Computed values

Crystal & System & Functional & Remark & Result \\
\hline
gas-phase reaction cyclo[CH2CH2CH2CH2CH2CH2CHCH] → cyclo[CH2CH2CH2CHCH2CH2CHCH] + H & - & ωB97M(2)//PBE0-D3(BJ) & not checked against measurements & ΔH_rxn at 298 K 386.8 kJ/mol \\
the gas-phase reaction W(NMe2)6 + H2O → W(NMe2)5(OH) + HNMe2 & - & ωB97M(2)//PBE0-D3(BJ) & not checked against measurements & heat of reaction at 298 K (ΔH, negative if exothermic) -12.9 kJ/mol \\
gas-phase reaction ZrI4 → ZrI3 + I & - & r²SCAN-D4//PBE0-D3(BJ) & not checked against measurements & ΔH_rxn at 298 K 328.4 kJ/mol \\
gas-phase reaction Si(CH3)3(OC(CF3)(CHC(CF3)(O))) → Hhfac + Si(CH2)(CH3)2 & Hhfac: hexafluoroacetylacetone (enol) & RPBE//PBE0-D3(BJ) & not checked against measurements & ΔH_rxn at 298 K 227.9 kJ/mol \\
the gas-phase reaction BEt3 + HF → BEt2F + C2H6 & - & ωB97M(2)//PBE0-D3(BJ) & - & heat of reaction at 298 K (ΔH, negative if exothermic) -147.7 kJ/mol \\
gas-phase reaction CH3CH(OH)CH2NCH2 → CH3CHOH + CH2NCH2 & - & optB88-vdW//PBE0-D3(BJ) & not checked against measurements & ΔH_rxn at 298 K 287.2 kJ/mol \\
the gas-phase oxidative addition IrCp(CO) + HCl → IrHCpCl(CO) & - & ωB97M-V//ωB97X-D3(BJ) & this method missed its lab check on transition metals' reaction enthalpies; strong spin-orbit coupling is left out & heat of reaction ΔH at 298 K -234.9 kJ/mol; reaction Gibbs free energy (T = 100 °C, p = 1 bar) -175.8 kJ/mol; reaction Gibbs free energy (T = 200 °C, p = 1 bar) -159.6 kJ/mol; reaction Gibbs free energy (T = 300 °C, p = 1 bar) -143.5 kJ/mol; reaction Gibbs free energy (T = 400 °C, p = 1 bar) -127.4 kJ/mol \\
the gas-phase reaction AlHBr2 → AlBr + HBr & - & r²SCAN+rVV10//PBE0-D3(BJ) & the same calculation in ωB97M-V missed its lab check & ΔH_rxn at 298 K 231.1 kJ/mol \\
gas-phase reaction S(NEt2)2 → S(NHEt)(NEt2) + C2H4 & - & ωB97M(2)//PBE0-D3(BJ) & not checked against measurements & heat of reaction at 298 K (ΔH, negative if exothermic) 80.7 kJ/mol \\
homogeneous gas-phase protolytic reaction between WOF4 and HCOOH producing WO(HCOO)F3 and HF & - & CCSD(T)//ωB97X-D3(BJ) & the same calculation in ωB97M-V missed its lab check on transition metals' reaction enthalpies & heat of reaction ΔH at 298 K 4.1 kJ/mol \\
gas-phase oxidative addition of CH3CH2I to RhCl(CO)2 to form Rh(C2H5)ClI(CO)2 & - & PW6B95-D3(BJ)//ωB97X-D3(BJ) & the same calculation in ωB97M-V missed its lab check on transition metals' reaction enthalpies & heat of reaction ΔH at 298 K -71.7 kJ/mol \\
AlCl3 + Zn(C2H5)2 → Al(C2H5)Cl2 + Zn(C2H5)Cl (gas-phase ligand exchange) & - & PW6B95-D3(BJ)//ωB97X-D3(BJ) & not checked against measurements & heat of reaction ΔH at 298 K -27.8 kJ/mol \\
the gas-phase abstraction HfCl4 + SiCl3 → HfCl3 + SiCl4 & - & PBE0-D3(BJ)//ωB97X-D3(BJ) & the same calculation in ωB97M-V missed its lab check on transition metals' reaction enthalpies; strong spin-orbit coupling is left out & heat of reaction ΔH at 298 K 48.0 kJ/mol \\
the gas-phase reaction CF2CCHCCF → CFCCHCCF + F & - & PBE0-D3(BJ) & not checked against measurements & ΔH_rxn at 298 K 449.4 kJ/mol; entropy change on reaction at a temperature of 298 K and a pressure of 1 bar 147 J/(mol K) \\
gas-phase reaction Ge(NEt2)4 + HF → GeF(NEt2)3 + HNEt2 & - & ωB97M-V//PBE0-D3(BJ) & not checked against measurements & heat of reaction at 298 K (ΔH, negative if exothermic) -68.9 kJ/mol; reaction Gibbs free energy at 298 K and 1 bar -88 kJ/mol; reaction Gibbs free energy at 500 K and 1 bar -100 kJ/mol; reaction Gibbs free energy at 700 K and 1 bar -111 kJ/mol \\
the gas-phase reaction Ni(dmap)2 + H2O → Ni(OH)(dmap) + Hdmap & dmap: 1-dimethylamino-2-propoxo & ωB97M-V//PBE0-D3(BJ) & not checked against measurements; unsure, as CCSD(T) disagrees; a ground state's spin is unsure & heat of reaction at 298 K (ΔH, negative if exothermic) 89.6 kJ/mol; reaction Gibbs free energy at 298 K and 1 bar 63 kJ/mol; reaction Gibbs free energy at 500 K and 1 bar 45 kJ/mol; reaction Gibbs free energy at 700 K and 1 bar 27 kJ/mol \\